- triclinic Mo4W5Ir3Pt3Al9 [P1]: PET-OMAD-S (machine-learned potential) isotropic aggregate V_S 2.542 km/s, elastic Debye temperature θ_D 345.4 K
- orthorhombic KNa2P [Pmmn], neutral helium in an interstitial position, 32-atom simulation cell, with respect to the elemental phases: SevenNet-l3i5+D3(BJ) (machine-learned potential) defect formation energy -0.24 eV
- monoclinic Rb4Mg2IClBr6 [C2/m]: PBEsol (remark: doubtful) hole effective mass (harmonic mean over directions) 0.926 m_e
- tetragonal BaMgRu2O8 [I-4]: r2SCAN density 4.992 g/cc, average nearest-neighbor distance ⟨d_NN⟩ 1.893 angstrom, unit cell dimension a 5.241 angstrom, unit cell dimension c 11.91 angstrom, average distance between Ba and its 8 nearest neighbours 2.655 angstrom, average distance between Mg and its 8 nearest neighbours 2.364 angstrom
- orthorhombic Ca3Ga2Ge2(0 1 0) surface [Immm], 11.1 Å thin film: BEEF-vdW (remark: doubtful: it includes the strain energy of another functional's geometry) E_surf 0.97 J m-2
- orthorhombic MgInBr3(0 1 0) surface [Pnma], 5.9 Å thin film: AM05 (remark: doubtful: it includes the strain energy of another functional's geometry) E_surf 0.19 J m-2
- SrAg2GeS4 [I222], Cu substituting for Ag, 1 in 8: DD-RSH-CAM calculated largest eigenvalue gap in the neighborhood of the Fermi level 2.021 eV, calculated E_gap (HOMO-LUMO) 2.021 eV; vs experimental value: undoped SrAg2GeS4 (tetragonal): band gap = 1.73 eV
- orthorhombic CaLaSi2(0 0 1) surface [Cmcm], 16.4 Å thin film: GAM work function Φ 3.59 eV
- cubic Li2RhGa [F-43m], neutral missing lithium atom (next to 4 Ga and 4 Li), 32-atom simulation cell: LDA density of electronic states g(E) within roughly 0.4 eV on either side of the Fermi level 0.320 states/eV per atom
- rhombohedral Mg2Co3CuO8 [R3m], neutral copper antisite on the magnesium site (6-fold site), 28-atom simulation cell: r2SCAN net spin magnetic moment per cell 5 μB, maximum site-projected spin moment 0.897 μB
- tetragonal AgGa2AsSe2(1 0 0) surface [I-4m2], 10.0 Å thin film: WC work function Φ 4.46 eV
- rhombohedral Ba4HfRu3O12 [R-3m]: r2SCAN unit cell dimension a 5.801 angstrom, unit cell dimension c 28.74 angstrom, density 7.275 g/cc, average nearest-neighbor distance ⟨d_NN⟩ 2.173 angstrom, average distance between Ru and its 6 nearest neighbours 2.003 angstrom
- RbNaS [P4/nmm], (100) surface, 9.3 Å film: r2SCAN CBM depth below vacuum 1.20 eV
- LiTl2GaF6 [P-3m1]: r2SCAN volume 15.1 Å^3/atom
- TmIn3 [Pm-3m], (111) surface, 5.3 Å film: PBEsol net magnetization 0.32 Bohr magnetons per atom
- rhombohedral ZnInAsTe [R3m], bismuth substituting for tellurium, on 1 of 7 sublattice sites: HSEsol (remark: doubtful: the cells may be in different spin or electronic states, so their differences needn't come from the stated change) calculated largest eigenvalue gap in the neighborhood of the Fermi level 0.331 eV